Relaxed structures from a DFT study of Ge on As's site at the As core of the 90° Shockley partial in BAs (F-43m)

They can include metastable forms and reference structures, such as a clean host or a free molecule. Learned potentials proposed many of the starting structures, and made any amorphous part.

The defect in the dipole's cell (As287B288Ge, charge -1), relaxed in r2SCAN:
576
Lattice="16.5858 -16.6472 0.0114 18.557 16.6472 -0.0169 0 0 13.5337" pbc="T T T"
As 17.329 -14.205 0.022
B 19.241 -13.495 0.022
As 13.287 -11.442 0.016
As 19.155 -11.423 0.015
B 15.239 -10.738 0.017
B 21.072 -10.702 0.01
As 9.282 -8.678 0.016
As 15.205 -8.656 0.013
As 21.044 -8.648 0.007
B 17.163 -7.966 0.012
As 17.182 -5.889 0.012
B 24.937 -5.256 0.015
B 7.257 -5.169 0.009
B 13.265 -5.175 0.007
B 19.146 -5.203 0.007
As 24.957 -3.203 0.025
As 30.647 -3.225 -0.002
As 7.19 -3.077 0.002
As 13.343 -3.088 0.008
As 19.225 -3.128 0.011
B 21.193 -2.452 -0.002
B 3.214 -2.428 0.023
B 15.357 -2.416 0.009
As 15.575 -0.341 0.022
B 0.986 0.354 0.032
B 17.56 0.35 0.004
As 17.793 2.423 0.009
As 29.996 2.375 0.016
As 6.492 2.489 0.005
As 12.063 2.553 0.023
B 25.822 3.016 0.035
B 19.783 3.118 0.006
B 31.937 3.127 0.01
B 14.001 3.177 0.009
As 25.847 5.134 0.016
As 14.076 5.227 0.009
As 19.888 5.193 0.006
B 27.839 5.846 0.004
B 16.019 5.903 0.005
B 21.871 5.876 0.008
As 10.252 7.974 -0.006
As 16.052 7.963 0.006
As 21.904 7.962 0.006
B 12.191 8.638 0.015
B 17.993 8.66 0.003
B 23.874 8.655 0.01
As 12.18 10.678 0.029
As 17.975 10.731 0.001
As 23.859 10.752 0.003
B 14.104 11.373 -0.003
B 19.913 11.433 0.001
As 19.837 13.509 0.001
B 15.945 14.178 -0.004
B 26.905 -2.586 0.105
As 2.989 -0.338 0.064
B 6.743 0.394 0.076
B 11.605 0.569 0.296
As 27.208 -0.59 0.405
B 9.951 0.564 0.991
As 29.485 -0.557 1.543
As 9.328 2.54 1.525
B 10.281 -5.123 1.648
As 10.304 -3.006 1.589
B 7.364 5.968 1.642
As 14.408 -14.214 1.71
B 16.335 -13.5 1.713
As 16.238 -11.428 1.708
As 22.042 -11.396 1.692
B 12.256 -10.782 1.707
B 18.174 -10.73 1.706
As 12.237 -8.671 1.699
As 18.14 -8.659 1.702
As 23.933 -8.648 1.677
B 8.29 -7.962 1.709
B 14.213 -7.969 1.706
B 20.081 -7.962 1.7
B 25.877 -8.002 1.695
As 25.872 -5.973 1.702
As 14.231 -5.874 1.706
As 20.099 -5.897 1.699
As 8.291 -5.837 1.696
B 16.214 -5.195 1.705
B 22.048 -5.219 1.695
As 22.115 -3.151 1.696
As 4.244 -3.102 1.717
As 16.295 -3.114 1.709
B 29.702 -2.583 1.696
B 24.071 -2.495 1.717
B 6.199 -2.364 1.729
B 12.387 -2.354 1.682
B 18.283 -2.428 1.701
As 18.482 -0.354 1.692
As 24.236 -0.41 1.68
B 20.483 0.34 1.666
B 33.23 0.346 1.684
B 14.695 0.365 1.725
As 14.899 2.44 1.702
As 20.743 2.41 1.69
As 3.641 2.455 1.707
B 28.87 2.981 1.704
B 16.863 3.126 1.701
B 22.78 3.079 1.692
B 5.518 3.195 1.687
B 11.179 3.305 1.685
As 28.827 5.119 1.695
As 16.964 5.197 1.698
As 22.856 5.169 1.697
As 11.204 5.308 1.693
B 24.858 5.835 1.717
B 13.142 5.935 1.698
B 18.926 5.892 1.697
As 13.158 7.972 1.705
As 18.964 7.967 1.696
As 24.877 7.955 1.702
B 15.09 8.656 1.698
B 20.923 8.664 1.695
As 15.072 10.711 1.697
As 20.909 10.747 1.694
B 16.993 11.418 1.693
B 22.863 11.457 1.695
As 16.922 13.486 1.688
B 18.831 14.2 1.692
As 18.617 16.291 1.697
B 27.804 -5.32 1.754
As 27.797 -3.292 1.796
As 12.73 -0.283 1.767
B 3.964 0.376 1.768
As 26.737 2.313 1.775
As 6.033 -0.265 1.867
B 26.193 0.282 1.937
As 9.846 -0.237 3.027
B 8.35 3.278 3.248
B 9.405 -2.298 3.29
As 32.277 -0.384 3.344
B 23.305 0.304 3.343
B 30.236 0.307 3.315
As 8.331 5.3 3.312
As 17.333 -14.203 3.404
B 19.243 -13.49 3.406
As 13.282 -11.449 3.397
As 19.154 -11.425 3.398
B 15.237 -10.743 3.397
B 21.073 -10.72 3.391
As 9.279 -8.682 3.398
As 15.204 -8.661 3.395
As 21.04 -8.664 3.389
B 11.25 -7.953 3.386
B 17.163 -7.969 3.394
B 22.972 -7.98 3.376
As 17.183 -5.893 3.393
As 22.975 -5.941 3.386
As 11.258 -5.833 3.369
B 24.917 -5.317 3.391
B 13.253 -5.16 3.398
B 19.145 -5.204 3.391
B 7.309 -5.109 3.398
As 24.927 -3.297 3.397
As 30.64 -3.209 3.408
As 13.309 -3.063 3.407
As 19.224 -3.131 3.389
As 7.298 -2.972 3.392
B 3.198 -2.433 3.401
B 15.339 -2.408 3.404
B 21.189 -2.448 3.385
As 21.351 -0.371 3.371
As 2.971 -0.34 3.415
As 15.554 -0.334 3.44
B 0.995 0.357 3.391
B 11.79 0.395 3.442
B 17.564 0.352 3.409
As 17.798 2.424 3.392
As 23.713 2.364 3.413
As 29.965 2.382 3.376
As 12.026 2.48 3.372
As 6.47 2.558 3.393
B 13.976 3.142 3.391
B 19.79 3.116 3.385
B 31.925 3.117 3.377
As 25.842 5.127 3.434
As 14.063 5.208 3.389
As 19.893 5.195 3.386
B 27.838 5.838 3.395
B 16.012 5.89 3.389
B 21.878 5.882 3.386
B 10.251 5.97 3.376
As 10.251 7.994 3.388
As 16.047 7.954 3.387
As 21.913 7.973 3.385
B 12.195 8.638 3.401
B 17.989 8.654 3.387
B 23.889 8.675 3.39
As 12.187 10.671 3.421
As 17.972 10.726 3.384
As 23.886 10.786 3.384
B 14.101 11.383 3.396
B 19.908 11.428 3.384
As 19.83 13.503 3.38
B 15.939 14.18 3.377
B 26.827 -2.596 3.506
B 25.813 3.007 3.477
B 6.924 0.563 3.693
As 26.512 -0.593 3.809
B 8.569 0.557 4.401
As 24.223 -0.566 4.93
As 9.189 2.522 4.926
As 10.292 -3.005 5.04
B 33.221 0.345 5.047
B 7.372 5.956 5.03
As 14.393 -14.218 5.089
B 16.326 -13.507 5.094
As 16.233 -11.433 5.091
As 22.039 -11.388 5.091
B 12.28 -10.75 5.088
B 18.17 -10.735 5.09
As 12.252 -8.654 5.079
As 18.135 -8.664 5.087
As 23.938 -8.651 5.066
B 8.288 -7.966 5.091
B 14.221 -7.96 5.085
B 20.076 -7.972 5.082
B 25.875 -7.986 5.088
As 25.872 -5.954 5.1
As 14.239 -5.873 5.083
As 20.089 -5.911 5.083
As 8.29 -5.844 5.085
B 27.808 -5.306 5.124
B 16.22 -5.194 5.085
B 22.034 -5.242 5.078
B 10.275 -5.125 5.066
As 22.084 -3.192 5.079
As 4.224 -3.121 5.085
As 16.305 -3.117 5.085
B 24.028 -2.581 5.073
B 29.66 -2.508 5.087
B 6.158 -2.368 5.082
B 18.291 -2.427 5.082
B 12.338 -2.348 5.12
As 18.494 -0.353 5.091
As 29.478 -0.414 5.055
B 20.474 0.346 5.072
B 3.845 0.372 5.12
B 14.579 0.371 5.145
As 14.885 2.439 5.091
As 20.731 2.417 5.082
As 3.638 2.461 5.088
B 16.859 3.121 5.083
B 22.749 3.102 5.082
B 28.952 3.085 5.096
B 5.522 3.215 5.09
B 11.128 3.175 5.058
As 11.176 5.234 5.062
As 16.962 5.196 5.081
As 22.846 5.183 5.082
As 28.878 5.173 5.083
B 13.121 5.9 5.081
B 18.927 5.887 5.079
B 24.845 5.858 5.1
As 13.146 7.95 5.088
As 18.964 7.963 5.078
As 24.871 7.966 5.086
B 15.085 8.637 5.079
B 20.922 8.657 5.078
As 15.073 10.692 5.078
As 20.905 10.739 5.075
B 16.992 11.416 5.075
B 22.856 11.444 5.075
As 16.925 13.489 5.07
B 18.837 14.2 5.072
As 18.63 16.292 5.06
As 27.795 -3.274 5.163
As 5.798 -0.286 5.172
As 12.498 -0.259 5.241
As 26.985 2.346 5.165
B 27.528 0.303 5.326
As 8.676 -0.266 6.405
B 9.135 -2.328 6.664
As 21.43 -0.381 6.729
As 32.354 -0.377 6.748
B 23.482 0.314 6.702
B 30.412 0.302 6.717
As 23.751 2.376 6.742
B 8.347 3.257 6.66
As 8.323 5.284 6.716
B 10.251 5.945 6.749
As 17.329 -14.205 6.789
B 19.241 -13.495 6.789
As 13.286 -11.442 6.783
As 19.155 -11.423 6.783
B 15.239 -10.738 6.784
B 21.072 -10.702 6.777
As 9.282 -8.678 6.783
As 15.205 -8.656 6.78
As 21.043 -8.649 6.776
B 11.256 -7.963 6.768
B 17.163 -7.966 6.779
B 22.98 -7.962 6.76
As 11.272 -5.855 6.75
As 17.182 -5.89 6.779
As 22.991 -5.913 6.773
B 24.936 -5.256 6.791
B 7.257 -5.169 6.777
B 13.265 -5.175 6.775
B 19.145 -5.203 6.776
As 24.956 -3.202 6.804
As 30.644 -3.226 6.761
As 7.19 -3.077 6.769
As 13.343 -3.088 6.776
As 19.224 -3.129 6.774
B 21.193 -2.453 6.769
B 3.214 -2.428 6.79
B 15.357 -2.416 6.776
As 2.989 -0.338 6.831
As 15.575 -0.341 6.789
B 0.986 0.354 6.799
B 6.743 0.394 6.843
B 17.56 0.35 6.771
As 17.793 2.423 6.776
As 29.996 2.374 6.783
As 6.492 2.488 6.772
As 12.063 2.553 6.79
B 25.822 3.015 6.802
B 19.783 3.118 6.773
B 31.936 3.127 6.777
B 14.001 3.177 6.776
As 25.847 5.133 6.783
As 14.076 5.228 6.776
As 19.888 5.193 6.773
B 27.839 5.846 6.772
B 16.019 5.903 6.772
B 21.871 5.876 6.776
As 10.252 7.974 6.759
As 16.052 7.963 6.773
As 21.904 7.962 6.773
B 12.19 8.638 6.781
B 17.993 8.66 6.77
B 23.874 8.655 6.777
As 12.179 10.678 6.802
As 17.975 10.731 6.768
As 23.859 10.752 6.77
B 14.103 11.372 6.762
B 19.912 11.433 6.768
As 19.837 13.509 6.768
B 15.943 14.178 6.758
B 26.904 -2.586 6.878
B 11.605 0.569 7.063
As 27.207 -0.591 7.178
B 9.951 0.565 7.758
As 29.486 -0.562 8.311
As 9.328 2.541 8.292
As 23.934 -8.648 8.446
B 10.281 -5.124 8.416
As 10.305 -3.006 8.356
B 12.388 -2.353 8.449
As 24.231 -0.414 8.443
B 20.485 0.34 8.435
B 7.364 5.969 8.409
As 14.408 -14.215 8.477
B 16.334 -13.501 8.48
As 16.238 -11.428 8.475
As 22.042 -11.397 8.459
B 12.256 -10.783 8.474
B 18.174 -10.73 8.473
As 12.237 -8.671 8.466
As 18.14 -8.658 8.469
B 8.29 -7.963 8.476
B 14.213 -7.969 8.473
B 20.081 -7.961 8.468
B 25.88 -8.004 8.456
As 25.869 -5.978 8.481
As 14.231 -5.874 8.473
As 20.103 -5.895 8.468
As 8.291 -5.837 8.463
B 27.799 -5.317 8.522
B 16.215 -5.194 8.472
B 22.051 -5.214 8.467
As 4.243 -3.102 8.484
As 16.297 -3.114 8.475
As 22.125 -3.144 8.461
B 29.702 -2.588 8.458
B 24.067 -2.484 8.478
B 6.199 -2.364 8.496
B 18.287 -2.428 8.468
As 18.484 -0.354 8.458
As 12.73 -0.283 8.534
B 33.229 0.346 8.451
B 3.964 0.376 8.535
B 14.696 0.365 8.492
As 26.735 2.309 8.543
As 14.899 2.44 8.47
As 20.744 2.409 8.457
As 3.641 2.455 8.474
B 28.867 2.98 8.471
B 16.863 3.125 8.468
B 22.781 3.075 8.46
B 5.518 3.195 8.454
B 11.178 3.306 8.451
As 28.827 5.118 8.462
As 16.964 5.197 8.465
As 22.857 5.166 8.464
As 11.204 5.309 8.459
B 24.859 5.834 8.484
B 13.142 5.936 8.465
B 18.926 5.891 8.464
As 13.157 7.973 8.472
As 18.964 7.967 8.463
As 24.877 7.955 8.469
B 15.089 8.657 8.464
B 20.923 8.663 8.463
As 15.071 10.711 8.464
As 20.909 10.747 8.461
B 16.992 11.418 8.459
B 22.863 11.457 8.462
As 16.919 13.486 8.453
B 18.829 14.199 8.457
As 18.616 16.291 8.464
As 27.794 -3.288 8.576
As 6.033 -0.265 8.634
B 26.186 0.279 8.706
As 9.846 -0.237 9.794
B 8.35 3.279 10.015
B 22.965 -7.98 10.143
As 11.258 -5.833 10.135
B 9.405 -2.298 10.056
As 21.355 -0.372 10.138
As 32.276 -0.385 10.111
B 23.307 0.299 10.114
B 30.235 0.305 10.083
As 29.964 2.381 10.143
As 12.026 2.482 10.138
B 31.924 3.116 10.144
As 8.331 5.301 10.079
B 10.251 5.971 10.143
As 19.828 13.502 10.147
B 15.937 14.179 10.144
As 17.332 -14.204 10.171
B 19.242 -13.491 10.173
As 13.282 -11.45 10.164
As 19.152 -11.426 10.165
B 15.237 -10.744 10.164
B 21.071 -10.721 10.158
As 9.279 -8.682 10.165
As 15.205 -8.661 10.162
As 21.039 -8.667 10.156
B 11.25 -7.953 10.153
B 17.163 -7.969 10.161
As 17.184 -5.893 10.16
As 22.987 -5.942 10.153
B 24.919 -5.32 10.155
B 13.254 -5.16 10.165
B 19.146 -5.203 10.158
B 7.308 -5.109 10.164
Ge 24.927 -3.298 10.162
As 30.638 -3.209 10.175
As 13.311 -3.063 10.174
As 19.23 -3.131 10.156
As 7.297 -2.972 10.159
B 3.196 -2.433 10.167
B 15.342 -2.408 10.171
B 21.194 -2.448 10.152
As 2.97 -0.34 10.182
As 15.555 -0.334 10.206
B 0.994 0.356 10.158
B 11.79 0.396 10.209
B 17.566 0.351 10.175
As 17.799 2.424 10.159
As 23.714 2.357 10.181
As 6.47 2.558 10.16
B 25.811 3.006 10.244
B 13.976 3.142 10.158
B 19.791 3.115 10.152
As 25.842 5.126 10.2
As 14.063 5.208 10.156
As 19.893 5.194 10.153
B 27.838 5.838 10.162
B 16.012 5.89 10.155
B 21.879 5.879 10.154
As 10.25 7.995 10.154
As 16.046 7.955 10.154
As 21.913 7.972 10.152
B 12.193 8.64 10.168
B 17.988 8.655 10.154
B 23.889 8.674 10.156
As 12.184 10.673 10.188
As 17.971 10.726 10.151
As 23.886 10.786 10.151
B 14.1 11.383 10.163
B 19.907 11.428 10.151
B 26.845 -2.585 10.275
B 6.924 0.563 10.46
As 26.525 -0.61 10.57
B 8.569 0.557 11.168
As 24.223 -0.578 11.704
As 9.189 2.522 11.693
As 12.253 -8.654 11.846
As 23.938 -8.65 11.83
B 20.075 -7.971 11.848
As 14.24 -5.873 11.85
As 20.093 -5.91 11.849
B 22.036 -5.238 11.839
B 10.275 -5.125 11.833
As 22.094 -3.186 11.847
As 10.292 -3.005 11.807
B 24.024 -2.576 11.849
B 6.157 -2.368 11.849
B 18.295 -2.427 11.849
As 29.477 -0.416 11.823
B 20.476 0.345 11.838
B 33.22 0.344 11.814
As 20.732 2.416 11.85
B 16.859 3.121 11.849
B 11.128 3.177 11.826
As 11.175 5.236 11.83
As 16.962 5.196 11.848
As 28.878 5.173 11.85
B 13.12 5.901 11.848
B 18.927 5.887 11.846
B 7.372 5.957 11.797
As 18.963 7.963 11.845
B 15.084 8.638 11.846
B 20.922 8.656 11.845
As 15.072 10.693 11.845
As 20.905 10.739 11.841
B 16.991 11.416 11.842
B 22.856 11.444 11.841
As 16.923 13.489 11.838
B 18.836 14.2 11.839
As 18.63 16.292 11.828
As 14.393 -14.219 11.856
B 16.326 -13.507 11.861
As 16.233 -11.433 11.858
As 22.039 -11.388 11.857
B 12.28 -10.749 11.855
B 18.17 -10.735 11.857
As 18.135 -8.664 11.854
B 8.288 -7.967 11.857
B 14.222 -7.96 11.852
B 25.878 -7.986 11.86
As 25.868 -5.957 11.853
As 8.29 -5.844 11.852
B 27.804 -5.303 11.891
B 16.221 -5.194 11.851
As 27.799 -3.27 11.92
As 4.223 -3.121 11.851
As 16.307 -3.117 11.853
B 29.665 -2.511 11.863
B 12.339 -2.348 11.887
As 18.496 -0.353 11.858
As 5.798 -0.286 11.939
B 3.845 0.372 11.887
B 14.579 0.371 11.911
As 26.984 2.346 11.932
As 14.885 2.44 11.858
As 3.638 2.461 11.855
B 22.75 3.098 11.85
B 28.951 3.086 11.863
B 5.522 3.215 11.857
As 22.847 5.18 11.851
B 24.845 5.857 11.867
As 13.145 7.951 11.854
As 24.871 7.965 11.853
As 12.498 -0.259 12.008
B 27.524 0.308 12.086
As 8.675 -0.266 13.172
B 9.135 -2.328 13.431
B 8.347 3.257 13.427
B 11.256 -7.963 13.535
B 22.98 -7.962 13.526
As 11.272 -5.855 13.517
As 22.991 -5.913 13.534
As 21.431 -0.38 13.497
As 32.355 -0.377 13.516
B 23.483 0.308 13.463
B 30.412 0.303 13.482
As 23.751 2.373 13.514
As 8.323 5.284 13.483
B 10.251 5.945 13.521
